Computed values

1. Pr2ThCo4I (P-6m2), face: (1 1 2): DFT-r2SCAN mean surface energy of the equilibrium shape 0.72 J/m², share of the equilibrium shape on its main form of face 53 %, elongation of the equilibrium shape 1
2. Y3Sc3CoNi2 (P-62m): DFT-r2SCAN volume 21 Å³/atom
3. LaZn3P3 (P6_3/mmc): DFT-HSE06 calculated least direct gap 1.75 eV
4. cesium hexachlorohafnate (Cs2HfCl6) (Fm-3m): r2SCAN+rVV10 volume 30 Å³/atom
5. 2H-tin(IV) sulfide: r2SCAN+rVV10 barrier to sliding 1.72 meV/Å², barrier to sliding, at the harder gap if there are two 1.72 meV/Å²
6. TbNi2Si2 (I4/mmm), (103) surface plane, non-spin-polarized: DFT-r2SCAN work function 4.1 eV
7. LiAlO2 (R-3m): DFT-r2SCAN density 3.40 g/cm³, energy above competing phases 28 meV/atom, cohesive energy 5.65 eV/atom [experiment: LiAlO2 (γ-NaAlO2 type, P41212): density = 2.56 g/cm³]
8. GaAlS3 (Cc): HSE06+D3 magnetic moment 0.0 μB/atom
9. hcp Cd (P63/mmc), (10-10) surface: r2SCAN+rVV10 work function 4.1 eV [experiment: Cd (A3, P63/mmc): work function = 4.1 eV]
10. Sr2Al6O11 (Pnnm): DFT-r2SCAN formation energy -3.3 eV/atom
11. Ti4N5 (C2/m): DFT-r2SCAN magnetic moment 0.0 μB/atom
12. TiNi2P2 (P-3m1): DFT-r2SCAN largest atomic moment 0.13 μB, magnetisation 0.06 T, size of the spin polarisation at Fermi level 0.0 %
13. TiN-gated HfO2/SiO2 stack (t_HfO2 = 2.9 nm, t_SiO2 = 0.4 nm, Al ×1 and Y ×1 in cap plane, Pd ×1 and Ru ×1 in contact plane): PBEsol interface line-up with HSE06 oxide band edges effective work function 4.56 eV
14. lithium sulphate (Li2SO4) (Fddd), element: Li, temperature: 600, vacancies: 2: PET-MAD corrected by r2SCAN, by classical dynamics (remark: the mean slope of a curved Arrhenius plot) activation energy of Li's diffusion with 2% of its sites empty, in dynamics under a potential corrected by DFT 0.26 eV
15. β-gallium(II) selenide (P6_3/mmc): r2SCAN+rVV10 exfoliation energy 15.0 meV/Å², exfoliation energy without the dispersion term 2.7 meV/Å²
16. B-doped Ge (10^17.9 cm⁻³) grown at 750 °C: VASP (PBEsol with hybrid band edges) (remark: in holes, at the solubility limit) log10 of the doping limit per cm³ 18.79